According to DFT-r2SCAN, O-site C (C_O) in corundum-type V2O3 (R-3c, No. 167) (1 in 24) has a lattice parameter a of 4.973 Å, a c-axis lattice parameter of 13.99 Å, an average nearest-neighbor distance at the 4-coordinate dopant site of 1.960 Å and a relative change in mean atomic volume of -0.235 %.
According to r2SCAN+rVV10, Ta-site Mg (MgTa) in TaS2 (tantalum sulfide) (R-3m, No. 166) (1 in 8) has a lattice parameter a of 3.415 Å, a c-axis lattice parameter of 35.68 Å, an average nearest-neighbor distance at the 6-coordinate dopant site of 2.496 Å and a relative change in mean atomic volume of 1.534 %.
According to DFT-r2SCAN, O-site S (SO) in Cs3TeO4F (P-43m, No. 215) (1 in 16) has a lattice parameter a of 6.234 Å, a mean separation between the doped site and its nearest neighbour (NN) of 2.264 Å and a relative change in mean atomic volume of 2.590 %.
At the DFT-r2SCAN level, LaY2AlO6 (lanthanum yttrium aluminum oxide) (Pmn2_1, No. 31) shows a lattice parameter a of 8.921 Å, a lattice constant b of 5.585 Å and a c-axis lattice parameter of 5.586 Å.
At the DFT-r2SCAN level, In-site Cd (CdIn) in K2InBiBr6 (potassium indium bismuth bromide) (R3, No. 146) (1 in 4) shows a lattice parameter a of 8.010 Å, a c-axis lattice parameter of 20.56 Å, an average nearest-neighbor distance at the 6-coordinate dopant site of 2.943 Å and a relative change in mean atomic volume of -2.599 %.
At the DFT-HSE06 level, chalcopyrite GaAlAs2 shows a lattice parameter a of 5.682 Å, a c-axis lattice parameter of 11.37 Å, a density of 4.460 g/cm³, an average nearest-neighbor distance ⟨dNN⟩ of 2.460 Å and a shortest interatomic contact of 2.459 Å.
At the DFT-r2SCAN level, PtSi4P4 (P1, No. 1) shows a lattice parameter a of 5.104 Å, a lattice constant b of 5.939 Å and a c-axis lattice parameter of 6.146 Å.
At the DFT-r2SCAN level, Ge-site Cr (CrGe) in PdNiGe (palladium nickel germanide) (P4/nmm, No. 129) (1 in 8) shows a lattice parameter a of 3.599 Å, a c-axis lattice parameter of 6.277 Å, an average nearest-neighbor distance at the 9-coordinate dopant site of 2.557 Å and a relative change in mean atomic volume of 0.392 %.
According to DFT-r2SCAN, Co-site Fe (FeCo) (next to 8 Co and 4 Ir) in Ir-Co compound Ir3Co5 (I4/mmm, No. 139) (1 in 20) has a lattice parameter a of 5.277 Å, a c-axis lattice parameter of 7.199 Å, an average nearest-neighbor distance at the 12-coordinate dopant site of 2.633 Å and a relative change in mean atomic volume of 0.164 %.
At the DFT-HSE06 level, Ga3Al2NP4 (Cm, No. 8) shows a lattice parameter a of 12.32 Å, a lattice constant b of 3.737 Å, a c-axis lattice parameter of 9.137 Å, a density of 3.655 g/cm³, an average nearest-neighbor distance ⟨dNN⟩ of 2.192 Å and a lattice angle β of the conventional cell of 120.0 deg.
In the lab, Na2TiGeO5 (P4/nmm) shows a = 6.67, c = 5.16 Å (single crystal, X-ray diffraction). According to DFT-r2SCAN, natisite-type Na2TiGeO5 has a lattice parameter a of 6.643 Å and a c-axis lattice parameter of 5.139 Å.
At the DFT-PBEsol level, AgCrTeF2 (P2/m) shows a lattice parameter a of 3.906 Å, a lattice constant b of 5.723 Å and a c-axis lattice parameter of 3.908 Å.
At the DFT-r2SCAN level, Ag-site Pb (PbAg) in Hf-Zr-Ag compound HfZrAg (P4/nmm, No. 129) (1 in 8) shows a lattice parameter a of 3.165 Å, a c-axis lattice parameter of 12.73 Å, an average nearest-neighbor distance at the 12-coordinate dopant site of 3.093 Å and a relative change in mean atomic volume of 1.774 %.
According to DFT-PBEsol, La-site Sr (SrLa) (6-fold site) in weberite-type La3NbO7 (Pnma, No. 62) (1 in 12) has a lattice parameter a of 7.731 Å, a lattice constant b of 11.06 Å, a c-axis lattice parameter of 7.626 Å, an average nearest-neighbor distance at the 6-coordinate dopant site of 2.554 Å and a relative change in mean atomic volume of 0.202 %.
According to DFT-HSE06, ScIn2N3 (scandium indium nitride) (P3m1, No. 156) has a lattice parameter a of 3.507 Å and a c-axis lattice parameter of 8.521 Å.
According to DFT-r2SCAN, Cu-site Li (LiCu) (site 2 of 4) in Pd-Cu compound PdCu4 (P4_2/m, No. 84) (1 in 32) has a lattice parameter a of 5.815 Å, a c-axis lattice parameter of 7.252 Å, an average nearest-neighbor distance at the 12-coordinate dopant site of 2.611 Å and a relative change in mean atomic volume of -0.029 %.